Simulation summary

compound; symmetry; case; functional; remark; defect formation energy [eV]
Ga4PAs2Sb; Amm2; neutral As-on-P antisite, 32-atom cell, from the pure elements; PBEsol; -; 0.0
monoclinic Mg3Ru2Y4; P2/m; neutral Mg on the Ru site, 36-atom supercell, elemental reference states; r2SCAN+SOC; doubtful: it includes the strain energy of another functional's geometry; 1.0
rhombohedral As3Be4Na; R-3m; neutral Be vacancy (4-fold site), 32-atom supercell, elemental reference states; HSE06; doubtful: it includes the strain energy of another functional's geometry; 0.9
monoclinic ordered CdS0.6Te0.4; Cm; neutral Cd on the Te site (site 1 of 2), 30-atom supercell, elemental reference states; r2SCAN+SOC; doubtful: it includes the strain energy of another functional's geometry; 2.8
rhombohedral AlAs7Ga5In; R3m; neutral As vacancy (site 7 of 7), 42-atom supercell, elemental reference states; HSE06; doubtful: it includes the strain energy of another functional's geometry; 4.0
Y8P3S4; C2/m; neutral Y vacancy (next to 2 P and 3 S), 30-atom cell, from the pure elements; PBEsol; -; 3.2
hexagonal calcium nitride chloride; P6_3/mmc; neutral Cl vacancy, 32-atom supercell, elemental reference states; LDA; doubtful: it includes the strain energy of another functional's geometry; 5.2
orthorhombic C2GaZr4; Cmcm; neutral Ga vacancy, 42-atom supercell, elemental reference states; PET-OMat-S (machine-learned potential); -; 2.2
Si13C; Imm2; neutral C-on-Si antisite (site 3 of 7), 28-atom cell, C-rich; rMS-RPBEl; doubtful: it includes the strain energy of another functional's geometry; 2.1
tetragonal ordered Mg0.5Hg0.5Te; P-4m2; neutral Mg vacancy, 32-atom supercell, elemental reference states; PBEsol+D3; doubtful; 3.0
cubic AgScZn2; Fm-3m; neutral Sc vacancy, 32-atom supercell, elemental reference states; PBEsol; -; 1.4
tetragonal B2FeRh5Ti2; P4/mbm; neutral B on the Fe site, 40-atom supercell, elemental reference states; r2SCAN; -; 0.1